Calculated properties

According to MACE-MPA-0 (machine-learned potential), the strontium telluride SrTe3 (P-421m, no. 113) has a shear modulus (VRH average) of 9.33 GPa, a VRH-averaged elastic modulus E of 25.40 GPa, a C11 of 41.56 GPa, a C12 of 33.83 GPa, a C13 of 19.54 GPa and a C33 of 45.74 GPa. At the MACE-MPA-0 (machine-learned potential) level, Zn4SSe3 (Pmm2) shows a shear modulus (VRH average) of 27.80 GPa, a VRH-averaged elastic modulus E of 72.20 GPa, a polycrystalline Poisson's ratio ν (Hill average) of 0.299, a polycrystalline longitudinal sound velocity of 4.480 km/s, a transverse acoustic velocity vT in polycrystalline form of 2.401 km/s and an elastic-constant Debye temperature TD of 281.4 K.